SrPtO3 [P6322] by r2SCAN+D3(BJ) -> total (electronic + ionic) dielectric constant 9.2
zinc-blende ZnS [F-43m], +1% uniaxial strain along [001] by PBEsol+U+D3(BJ)-ATM -> total (electronic + ionic) dielectric constant 8.5 [observed: unstrained ZnS (β, F-43m): static permittivity 8.3]
trigonal Mg2SiO4 [P-3m1], +3.6% uniaxial strain along [11-20], other dimensions held by DFT-r2SCAN -> total (electronic + ionic) dielectric constant 9.2 [observed: unstrained Mg2SiO4 (Pnma): static permittivity 6.22]
trigonal ScCu2YO4 [P-3m1] by r2SCAN+D3(BJ)-ATM -> total (electronic + ionic) dielectric constant 12.5
monoclinic CdN6 [C2], at 15 GPa by DFT-PBEsol -> total (electronic + ionic) dielectric constant 16.7
tetragonal NaCd2InSe4 [I-42m] by DFT-r2SCAN -> total (electronic + ionic) dielectric constant 8.9
tetragonal PoAlGaTe4 [I-4] by r2SCAN+D4 -> total (electronic + ionic) dielectric constant 17.2
tetragonal Ca3PbS4 [P4/mmm], at 4 GPa by DFT-r2SCAN -> total (electronic + ionic) dielectric constant 18.0
rhombohedral Rb2AuF [R-3m] by DFT-PBEsol -> total (electronic + ionic) dielectric constant 7.7
tetragonal LiCuAl2Se4 [I-4] by DFT-PBEsol -> total (electronic + ionic) dielectric constant 8.6
rhombohedral LaLiO2 [R-3m] by DFT-PBEsol -> total (electronic + ionic) dielectric constant 14.5
Ba3SrMg2P4 [Cm] by DFT-r2SCAN -> total (electronic + ionic) dielectric constant 15.5
monoclinic Cs2ThCl4I2 [C2/m] by DFT-PBEsol -> total (electronic + ionic) dielectric constant 8.0
CdBiO2Cl [P21/m] by r2SCAN+D4 -> total (electronic + ionic) dielectric constant 15.0
rhombohedral TlO3Cl [R3m] by DFT-PBEsol -> total (electronic + ionic) dielectric constant 16.8
CuBC4N4 [P-43m], +1.2% biaxial strain in the (111) plane by DFT-PBEsol -> total (electronic + ionic) dielectric constant 3.4
tetragonal MgGa2SiN4 [I-42m], at 9 GPa by DFT-PBEsol -> total (electronic + ionic) dielectric constant 9.0
tetragonal Rb2ZnSnTe4 [I-42m] by DFT-PBEsol (remark: doubtful) -> total (electronic + ionic) dielectric constant 11.9
orthorhombic In2Ga4AlP7 [Imm2], -1% uniaxial strain along [100] by DFT-PBEsol (remark: doubtful) -> total (electronic + ionic) dielectric constant 12.8
monoclinic Na2Au2SnPbO4 [C2] by DFT-PBEsol (remark: doubtful) -> total (electronic + ionic) dielectric constant 19.2
orthorhombic CsK2Br3 [Immm], at 4 GPa by DFT-r2SCAN -> total (electronic + ionic) dielectric constant 4.4
ZnAlPSe [R3m] by DFT-PBEsol -> total (electronic + ionic) dielectric constant 10.3
triclinic ZnGeO3 [P-1] by DFT-r2SCAN -> total (electronic + ionic) dielectric constant 6.8
hexagonal RbCaCO3F [P-6m2] by r2SCAN+D3(BJ) -> total (electronic + ionic) dielectric constant 6.8
rhombohedral Ag2SnGeBr6 [R3] by DFT-r2SCAN (remark: doubtful: this method may have relaxed the cell to another structure than the given one) -> total (electronic + ionic) dielectric constant 10.1
tetragonal Cd2SiO4 [I4/mmm] by DFT-PBEsol -> total (electronic + ionic) dielectric constant 27.2
rhombohedral Sr2AsBr [R-3m], +2.4% biaxial strain in the (0001) plane by DFT-PBEsol -> total (electronic + ionic) dielectric constant 13.9
tetragonal Sb3O4Br [P4/mmm] by DFT-PBEsol (remark: doubtful) -> total (electronic + ionic) dielectric constant 87.4
Sr2InBiO6 [C2/m] by DFT-r2SCAN -> total (electronic + ionic) dielectric constant 23.9
Ba2Cd2O2SeTe [P3m1] by r2SCAN+D3(BJ) -> total (electronic + ionic) dielectric constant 11.0
trigonal CsK2ScP2O8 [P-3m1], +2.4% uniaxial strain along [11-20], other dimensions held by DFT-PBEsol -> total (electronic + ionic) dielectric constant 11.6
rhombohedral InGa2AlO6 [R-3], -0.75% biaxial strain in the (0001) plane by DFT-PBEsol -> total (electronic + ionic) dielectric constant 13.2